We ran r²SCAN-D4//ωB97X-D3(BJ) on F-atom loss on electron ionization of gaseous SrF₂ (products: SrF⁺ + F + 2 e⁻) (remark: not checked against measurements) and found that its thermodynamic threshold energy at 0 K is 11.20 eV.
We ran r²SCAN-D4//ωB97X-D3(BJ) on the reaction SnFBr(g) + e⁻ → SnF(g) + Br⁻(g) (remark: not checked against measurements) and found that its thermodynamic threshold energy at 0 K is 0.24 eV.
We ran B2GP-PLYP-D3(BJ)//ωB97X-D3(BJ) on loss of a neutral Cu atom on electron ionization of gaseous Cu(N₂) to leave N₂⁺ and 2 free electrons (remark: not checked against measurements) and found that its thermodynamic threshold energy at 0 K is 15.58 eV.
When the gas-phase reaction e + RuBr → Ru⁺ + Br + 2e is calculated with r²SCAN-D4//ωB97X-D3(BJ) (remark: not checked against measurements; includes a large, rough spin-orbit shift; an atom's spin-orbit lowering may be too small), the thermodynamic threshold energy at 0 K is 10.82 eV.
We ran r²SCAN-D4//ωB97X-D3(BJ) on the reaction MoF₂Cl(g) + e⁻ → MoFCl(g) + F⁻(g) (remark: not checked against measurements) and found that its thermodynamic threshold energy at 0 K is 2.10 eV.
We ran PBE0-D3(BJ)//ωB97X-D3(BJ) on the gas-phase dissociative ionization e⁻ + Li(Me-amd) → Li + Me-amd⁺ (rearranged) + 2 e⁻ (Me-amd: N,N'-dimethylacetamidinato) (remark: not checked against measurements) and found that its thermodynamic threshold energy at 0 K is 11.75 eV.
We ran B2GP-PLYP-D3(BJ)//ωB97X-D3(BJ) on the appearance of F⁺ from gaseous CFI₂ under electron impact (co-products: CI₂ + 2 e⁻) (remark: not checked against measurements) and found that its thermodynamic threshold energy at 0 K is 21.65 eV.
When the gas-phase ion-pair formation e⁻ + SiH3(CH2tBu) → SiH2(CH2tBu)⁺ + H⁻ + e⁻ is calculated with ωB97M-V//ωB97X-D3(BJ) (remark: not checked against measurements), the thermodynamic threshold energy at 0 K is 9.78 eV.
When the reaction BCl₂(OH)(g) + e⁻ → BCl(OH)(g) + Cl⁻(g) is calculated with ωB97M-V//ωB97X-D3(BJ) (remark: not checked against measurements), the thermodynamic threshold energy at 0 K is 1.64 eV.
We ran CCSD(T)//ωB97X-D3(BJ) on the H-loss channel forming CF₃S⁻ in DEA to gaseous CF₃SH (parent molecule: trifluoromethanethiol) (remark: not checked against measurements) and found that its thermodynamic threshold energy at 0 K is 0.53 eV.
We ran r²SCAN-D4//ωB97X-D3(BJ) on the gas-phase dissociative electron attachment e⁻ + ZrCl3(Me-amd) → ZrCl2(Me-amd) + Cl⁻ (Me-amd: N,N'-dimethylacetamidinato) (remark: not checked against measurements) and found that its thermodynamic threshold energy at 0 K is 1.22 eV.
When the gas-phase dissociative ionization e⁻ + AsClBr2 → AsBr2⁺ + Cl + 2 e⁻ is calculated with r²SCAN-D4//ωB97X-D3(BJ) (remark: not checked against measurements), the thermodynamic threshold energy at 0 K is 11.51 eV.
We ran ωB97M-V//ωB97X-D3(BJ) on the electron-induced dipolar dissociation of gaseous IrI₃ into I⁻ and IrI₂⁺ (remark: not checked against measurements; a ground state's spin is unsure) and found that its thermodynamic threshold energy at 0 K is 7.42 eV.
When the gas-phase dissociative ionization e⁻ + APTES → Si(OEt)3 + NH2CH2CH2CH2⁺ (rearranged) + 2 e⁻ (parent molecule: (3-aminopropyl)triethoxysilane) is calculated with ωB97M-V//ωB97X-D3(BJ) (remark: not checked against measurements), the thermodynamic threshold energy at 0 K is 9.86 eV.
When the gas-phase dissociative electron attachment e⁻ + Al(nPr)Cl2 → AlCl2 + nPr⁻ is calculated with ωB97M-V//ωB97X-D3(BJ) (remark: not checked against measurements), the thermodynamic threshold energy at 0 K is 3.53 eV.
We ran PBE0-D3(BJ)//ωB97X-D3(BJ) on the gas-phase dissociative electron attachment e⁻ + InMe2(NH2) → InMe(NH2)⁻ + CH3 (remark: not checked against measurements; a structure keeps a stray imaginary mode) and found that its thermodynamic threshold energy at 0 K is 1.24 eV.
When the gas-phase ion-pair formation e⁻ + SiMe2(OSiMe3)2 → (CH3)3SiOSi(CH3)OSi(CH3)3⁺ + CH3⁻ + e⁻ (parent molecule: octamethyltrisiloxane) is calculated with PBE0-D3(BJ)//ωB97X-D3(BJ) (remark: not checked against measurements), the thermodynamic threshold energy at 0 K is 9.52 eV.
We ran B2GP-PLYP-D3(BJ)//ωB97X-D3(BJ) on gas-phase dissociative attachment (e + Sc(SH)₂ → SH + Sc(SH)⁻) (remark: not checked against measurements) and found that its thermodynamic threshold energy at 0 K is 2.81 eV.
When the gas-phase dissociative electron attachment e⁻ + SiCl2(OtBu) → SiCl(OtBu) + Cl⁻ is calculated with r²SCAN-D4//ωB97X-D3(BJ) (remark: not checked against measurements), the thermodynamic threshold energy at 0 K is -0.51 eV.
When the gas-phase dissociative electron attachment e⁻ + BCl3(NHMe2) → BCl3⁻ + HNMe2 is calculated with ωB97M-V//ωB97X-D3(BJ) (remark: not checked against measurements), the thermodynamic threshold energy at 0 K is 0.96 eV.
When the gas-phase ion-pair formation e⁻ + Ti(NMe2)3 → Ti(NMe2)2⁺ + NMe2⁻ + e⁻ is calculated with B2GP-PLYP-D3(BJ)//ωB97X-D3(BJ) (remark: not checked against measurements), the thermodynamic threshold energy at 0 K is 8.86 eV.
We ran B2GP-PLYP-D3(BJ)//ωB97X-D3(BJ) on the gas-phase dissociative electron attachment e⁻ + WCl5(OiPr) → WCl5⁻ + OiPr (remark: not checked against measurements) and found that its thermodynamic threshold energy at 0 K is 0.02 eV.
When electron attachment to an isolated Al(NH₂)₃ molecule with dissociation into neutral Al(NH₂)₂ and the NH₂⁻ anion is calculated with PBE0-D3(BJ)//ωB97X-D3(BJ) (remark: not checked against measurements), the thermodynamic threshold energy at 0 K is 3.84 eV.
We ran r²SCAN-D4//ωB97X-D3(BJ) on the reaction WHCl₄(g) + e⁻ → WHCl₃(g) + Cl⁻(g) (remark: not checked against measurements) and found that its thermodynamic threshold energy at 0 K is -0.49 eV.
When the gas-phase dissociative electron attachment e⁻ + CH2Ph → Ph + CH2⁻ (parent molecule: benzyl radical) is calculated with PBE0-D3(BJ)//ωB97X-D3(BJ) (remark: not checked against measurements), the thermodynamic threshold energy at 0 K is 4.71 eV.
When gas-phase dissociative attachment (e + BF₃(NH₃) → NH₃ + BF₃⁻) is calculated with ωB97M-V//ωB97X-D3(BJ) (remark: not checked against measurements), the thermodynamic threshold energy at 0 K is 1.41 eV.
We ran PBE0-D3(BJ)//ωB97X-D3(BJ) on the gas-phase ion-pair formation e⁻ + GaMe2(OH) → GaMe2⁺ + OH⁻ + e⁻ (remark: not checked against measurements) and found that its thermodynamic threshold energy at 0 K is 8.84 eV.
We ran CCSD(T)//ωB97X-D3(BJ) on the gas-phase dissociative ionization e⁻ + NbO(OMe) → NbO⁺ + OCH3 + 2 e⁻ (remark: not checked against measurements; some of this molecule's thresholds have a large triples correction) and found that its thermodynamic threshold energy at 0 K is 11.42 eV.
We ran r²SCAN-D4//ωB97X-D3(BJ) on I-atom loss on electron ionization of gaseous MoO₂I₂ (products: MoO₂I⁺ + I + 2 e⁻) (remark: not checked against measurements) and found that its thermodynamic threshold energy at 0 K is 11.89 eV.
We ran B2GP-PLYP-D3(BJ)//ωB97X-D3(BJ) on the gas-phase ion-pair formation e⁻ + SeO2(OH) → SeO2⁺ + OH⁻ + e⁻ (remark: not checked against measurements) and found that its thermodynamic threshold energy at 0 K is 10.92 eV.
When the gas-phase dissociative electron attachment e⁻ + ZrF2(NMe2)2 → ZrF2(NMe2)⁻ + NMe2 is calculated with ωB97M-V//ωB97X-D3(BJ) (remark: not checked against measurements), the thermodynamic threshold energy at 0 K is 3.17 eV.
We ran ωB97M-V//ωB97X-D3(BJ) on the gas-phase dissociative ionization e⁻ + MoF3(NH2) → MoF2(NH2)⁺ + F + 2 e⁻ (remark: not checked against measurements) and found that its thermodynamic threshold energy at 0 K is 12.99 eV.